At the r²SCAN level, polar orthorhombic (Pca21) HfO2 with Ba on 3.12% of the cation sites and Mo on 3.12% of the cation sites (stress-free, one quasi-random Hf30BaMoO64 cell, single domain, axis 1 the long one and 3 along the polarization as counted from fluorite) (remark: not checked against measurements; uncertain, as one strain is very soft) shows a piezo coefficient d31 of -10.9 pm/V, a piezo coefficient d32 of -0.9 pm/V, a piezo coefficient d15 of -5.6 pm/V and a piezo coefficient d24 of 8.2 pm/V. According to ωB97M-V//r2SCAN+rVV10, SiMe3(NHSiMe3) adsorbed on bare β-Si3N4(0001) (coverage 0.67 per nm², intact) (remark: not checked against measurements; the surface is metastable, as it has a lower form; at best metastable, as a reacted form is lower in r2SCAN+rVV10) has an E_slab+ads − E_slab − E_ads,free of -2.32 eV. At the r2SCAN+rVV10//rev-vdW-DF2 level, the reaction Ir(hfac)(CO)2(g) + 5/3 O3(g) → Ir(s) + 5/2 CF2O(g) + 2 CO2(g) + 5/2 CO(g) + HF(g) (hfac: hexafluoroacetylacetonate) (remark: this method missed its lab check, putting depositions too far uphill) shows an electronic energy change of the reaction, ΔE of -11.12 eV, a thermodynamic driving force as ΔG of reaction at 200 °C, each gas at 1 bar of -15.28 eV, a thermodynamic driving force as ΔG of reaction at 300 °C, each gas at 1 bar of -16.10 eV and a thermodynamic driving force as ΔG of reaction at 400 °C, each gas at 1 bar of -16.91 eV. According to PBEsol on r2SCAN geometries, Mn diffusion by exchange with a vacancy in TiB2 (space group P6/mmm) (on Ti's site, paired with a vacancy of Ti) (remark: not checked against measurements; activation energies built on it missed their lab check) has a migration barrier within the (001) plane of 5.70 eV, an upper limit on the migration energy for diffusion in all three dimensions of 8.87 eV and a peak energy of the highest impurity–vacancy exchange step, measured from the most strongly bound impurity–vacancy pair of 3.95 eV. At the HSE06 on r2SCAN geometries level, an O atom (bonded to 1 In and 2 Ga; 1.94 Å from the defect) at interstitial H (charge -1; as a hydroxyl; nearest metals Zn at 2.6 Å, Ga at 2.7 Å, In at 2.7 Å, In at 2.7 Å and Zn at 3.1 Å) in non-crystalline In–Ga–Zn oxide with [In]:[Ga]:[Zn] = 2:1:1 (remark: such values missed their lab check; a learned potential made the glass; it may ionize in a larger cell; metals trap two of the electrons, and in HSE06 such forms are almost never as stable as charge +1) shows a ¹⁷O NMR quadrupolar coupling parameter C_Q of 5.37 MHz. At the optB86b-vdW on r2SCAN geometries level, Os substituting for vanadium (Os_V) in V2AlC (space group P6_3/mmc) (remark: not checked against measurements) shows an Os impurity formation energy, referenced to bulk Os and bulk V of 1.39 eV. At the r2SCAN+rVV10 level, the reaction Si-O + H2 → Si-H + H-O of one molecule with one Si-O bond in non-crystalline Hf2Si2O5N2 (at one 1.59 Å bond picked as typical, with the attacked Si bonded to 2 O and 2 N, and the leaving O to 1 Si and 1 Hf at an angle of 171° to the bond, with the molecule beside it, before it reacts) (remark: a learned potential made the glass) shows a net charge on the attacked Si by Bader partitioning of 3.18 e, a Bader effective charge of the departing O atom of -1.51 e, a Bader charge on the attacking H atom of the molecule of 0.00 e and a net atomic charge of the transferred H from Bader analysis of 0.00 e. At the r2SCAN+rVV10 level, InMe3 adsorbed on fluorinated MgO(111), with 13.1 bridging F per nm² (coverage 1.09 per nm², intact) (remark: not checked against measurements) shows an E_slab+ads − E_slab − E_ads,free of -0.47 eV. At the RPBE on rescaled rev-vdW-DF2 geometries level, Si-terminated hexagonal MoSi2(10-11) with Ag in place of one Si atom in the top plane (remark: the same calculation in rev-vdW-DF2 missed its lab check on pure metals) shows a substitutional formation energy E_form (Ag supplied by solid silver, Si removed to solid silicon) of 0.89 eV and an E_segr from a like site at 4.5 Å depth to this site (negative if exothermic) of -1.70 eV. According to r2SCAN with semicore states, an O atom (bonded to 3 In and 1 Zn at 2.06 to 2.27 Å) in amorphous InZnO_x (In/Zn = 5/1) (defect-free, quenched sample 6) (remark: such values missed their lab check; a learned potential made the glass) has a ¹⁷O NMR quadrupolar coupling parameter C_Q of -0.84 MHz. According to r²SCAN, Mg diffusion by exchange with a vacancy in Ni2Al3 (space group P-3m1) (starting from Mg on Ni's site and a vacancy of Ni, whose lowest pair has Mg moved to Al's site) has a magnetic moment of the magnesium atom in the minimum-energy configuration of 0 Bohr magnetons, a defect relaxation volume in the ground state of 9.5 Å³, a closest Mg-Al contact in the lowest-energy structure of 2.66 angstrom and a closest Mg-Ni contact in the lowest-energy structure of 2.68 angstrom. According to r²SCAN, GaSb (space group F-43m) (in tension along [210], other stresses relaxed) has a true stress σ at a tensile strain of 15% of 8.78 GPa, a true stress σ at a tensile strain of 17.5% of 9.44 GPa, a true stress σ at a tensile strain of 20% of 9.91 GPa, a true stress σ at a tensile strain of 22.5% of 10.0 GPa, a true stress σ at a tensile strain of 25% of 9.94 GPa and a true stress σ at a tensile strain of 27.5% of 9.62 GPa. According to HSE06, Pb substituting for Al (Pb_Al) in ordered Ga0.75Al0.25P (space group P-43m) (an ordered alloy) (remark: this method missed its lab check on levels) has a zero-phonon line energy E_ZPL for capture of a hole by the defect with charge 0 of 1.79 eV, a reorganisation energy λ for hole capture by a centre of charge 0 of 0.27 eV, a mean energy of the phonons coupled to hole capture by a centre of charge 0 of 37 meV, a lower limit on the Huang–Rhys factor for hole capture by a center of charge 0 of 7.3, a classical barrier height Eb for nonradiative h⁺ capture at q = 0 of 2.11 eV and an Eem (radiative h⁺ capture, initial charge 0) of 1.52 eV. According to r2SCAN on an unrelaxed geometry taken from a crystal, gaseous Co2(C8H17N2)4 (C8H17N2 has SMILES CC[N-]C(C)=NC(C)(C)C) (from the crystal with space group P21/c, 4 formula units per primitive cell) has an energy of the broken-symmetry S = 0 state relative to the S = 3 state of 0.0 kJ/mol, an energy of the S = 2 state relative to the S = 3 state of 83 kJ/mol, an energy of the broken-symmetry S = 1 state relative to the S = 3 state of 86.0 kJ/mol, an energy of the S = 4 state relative to the S = 3 state of 313 kJ/mol, an energy of the S = 0 state relative to the S = 3 state of 411 kJ/mol and an energy of the S = 5 state relative to the S = 3 state of 649 kJ/mol. According to r2SCAN molecular dynamics, the As knock-on in ordered In0.5Ga0.5As (CuAu-ordered zinc blende structure, bonded to 2 Ga and 2 In, 144-atom cell at 0 K, kicked along [1 -0.47 -0.69], 56° from pointing at a bonded neighbour, on a line that passes 1.2 Å from the In atom 4.8 Å ahead) has a peak kinetic energy of the most energetic secondary recoil for a primary recoil of 6.91 eV of 0.5 eV, a peak kinetic energy of the most energetic secondary recoil for a primary recoil of 8.29 eV of 1.1 eV, a peak kinetic energy of the most energetic secondary recoil for a primary recoil of 9.95 eV of 0.8 eV, a peak kinetic energy of the most energetic secondary recoil for a primary recoil of 11.9 eV of 1.3 eV, a peak kinetic energy of the most energetic secondary recoil for a primary recoil of 13.1 eV of 0.7 eV and a peak kinetic energy of the most energetic secondary recoil for a primary recoil of 14.3 eV of 1.0 eV. At the transition-state theory on PBEsol with r2SCAN+rVV10's prefactor level, a single In adatom at an A step (with a square microfacet) of Zn(0001) (remark: the same calculation in r2SCAN+rVV10 missed its lab check on barriers; the prefactor is assumed, and may be tenfold off; only a scale, as the barrier is under 3 kT) shows a step-edge exchange rate per path for adatom descent at 400 °C of 1e+11 s⁻¹.